First-principles data

According to DFT-r2SCAN, FeCoB2 in Pmn21 (remark: metallic, and in good metals electrons carry most of the heat) has a bulk/shear modulus ratio of 1.80, a longitudinal wave velocity of 7.96 km s⁻¹, a transverse acoustic velocity of 4.49 km s⁻¹, a v_m of 5.00 km s⁻¹, a Debye temperature (Θ_D) of 750 K and a lower limit of lattice thermal conductivity of 2.4 W/m·K. At the r2SCAN+rVV10 level, BaBi2 in P21/m (remark: metallic, and in good metals electrons carry most of the heat) shows a bulk/shear modulus ratio of 1.70, a longitudinal wave velocity of 2.62 km s⁻¹, a transverse acoustic velocity of 1.50 km s⁻¹, a v_m of 1.67 km s⁻¹, a Debye temperature (Θ_D) of 149 K and a lower limit of lattice thermal conductivity of 0.28 W/m·K. At the DFT-r2SCAN level, Y3Rh2Ga4 in C2/m (remark: metallic, and in good metals electrons carry most of the heat) shows a bulk/shear modulus ratio of 2.41, a longitudinal wave velocity of 4.52 km s⁻¹, a transverse acoustic velocity of 2.34 km s⁻¹, a v_m of 2.62 km s⁻¹, a Debye temperature (Θ_D) of 288 K and a lower limit of lattice thermal conductivity of 0.70 W/m·K. At the r2SCAN+rVV10 level, La3MgAlTe7 in P63 shows a bulk/shear modulus ratio of 2.16, a longitudinal wave velocity of 3.31 km s⁻¹, a transverse acoustic velocity of 1.77 km s⁻¹, a v_m of 1.98 km s⁻¹, a Debye temperature (Θ_D) of 186 K and a lower limit of lattice thermal conductivity of 0.38 W/m·K. According to DFT-r2SCAN, Dy3PbC in Pm-3m (remark: metallic, and in good metals electrons carry most of the heat) has a bulk/shear modulus ratio of 1.33, a longitudinal wave velocity of 4.13 km s⁻¹, a transverse acoustic velocity of 2.53 km s⁻¹, a v_m of 2.80 km s⁻¹, a Debye temperature (Θ_D) of 291 K and a lower limit of lattice thermal conductivity of 0.63 W/m·K. According to r2SCAN+rVV10, C4H8AgNO4S2 in P21/c has a bulk/shear modulus ratio of 2.82, a longitudinal wave velocity of 3.39 km s⁻¹, a transverse acoustic velocity of 1.66 km s⁻¹, a v_m of 1.87 km s⁻¹, a Debye temperature (Θ_D) of 258 K and a lower limit of lattice thermal conductivity of 0.80 W/m·K. At the DFT-r2SCAN level, Ba4In2O in I41/amd (remark: metallic, and in good metals electrons carry most of the heat) shows a bulk/shear modulus ratio of 1.82, a longitudinal wave velocity of 3.14 km s⁻¹, a transverse acoustic velocity of 1.77 km s⁻¹, a v_m of 1.97 km s⁻¹, a Debye temperature (Θ_D) of 182 K and a lower limit of lattice thermal conductivity of 0.36 W/m·K. According to DFT-r2SCAN, VRhPt2 in P4/mmm (remark: metallic, and in good metals electrons carry most of the heat) has a bulk/shear modulus ratio of 1.92, a longitudinal wave velocity of 5.24 km s⁻¹, a transverse acoustic velocity of 2.90 km s⁻¹, a v_m of 3.24 km s⁻¹, a Debye temperature (Θ_D) of 396 K and a lower limit of lattice thermal conductivity of 1.0 W/m·K.